Calculated properties

Sr2AgIn2 in Amm2 was studied in r2SCAN meta-GGA, where its minimum Ag–In interatomic distance equals 2.88 Å, its minimum Sr–Ag interatomic distance equals 3.39 Å and its minimum Sr–In interatomic distance equals 3.39 Å. TiRhPdAu in Pmmm was studied in r2SCAN meta-GGA, where its principal EFG component Vzz at the Ti site equals 0.95 ×10²¹ V/m², its titanium electric field gradient (EFG) asymmetry parameter equals 0.36, its absolute value of eQV_zz/h at the titanium nucleus equals 5.65 MHz, its Ti NQR frequency ν_NQR (highest line) equals 1.19 MHz, its principal EFG component Vzz at the Rh site equals -7.71 ×10²¹ V/m² and its rhodium electric field gradient (EFG) asymmetry parameter equals 0.07. Sc4RhPd2 in Cmmm was studied in r2SCAN meta-GGA, where its CIELAB lightness L* equals 75, its CIELAB red-green coordinate a* equals 3, its CIELAB b* equals 17 and its chroma C* equals 17. NpO(SO4) in C2/c was studied in r2SCAN+U, where its magnetic moment equals 0.00 μB/atom. Within r2SCAN meta-GGA, V2BC in Cmcm is found to have an ε″ (interband, 3 eV) of 16 and an ε″ (interband, 5 eV) of 12. EuCu4Al8 in I4/mmm was studied in r2SCAN meta-GGA, where its largest spin magnetic moment in an atom-centered sphere equals 6.73 Bohr magnetons. SrTeSe2 in Pm was studied in r2SCAN+rVV10, where its ε″ (interband, 3 eV) equals 4.8 and its ε″ (interband, 5 eV) equals 5.1. Within r2SCAN+rVV10, Pb2ScPaS6 in R3 is found to have an in-plane (ab) electron effective mass of 21 m_0 and a conduction-band effective mass along c of 14 m_0.